r2SCAN run on NbTaLi2O6 (R3, #146) finished: a = 5.134 angstrom, lattice parameter c = 13.85 angstrom